When FeRh₂Pt₈ (space group C2/m) is calculated with r2SCAN + SOC, the magnetic anisotropy constant K is 1.90 MJ/m³, the magnetic anisotropy ΔE is 1.9 meV per magnetic atom, the magnetocrystalline anisotropy field μ₀H_A is 8.9 T, the magnetic hardness parameter √(K/(μ₀M_s²)) is 2.89 and the theoretical maximum energy product is 57 kJ/m³. When Y₈Co (space group P6̄2m) is calculated with r2SCAN + SOC, the magnetic anisotropy constant K is 0.052 MJ/m³ and the magnetic anisotropy ΔE is 0.088 meV per magnetic atom.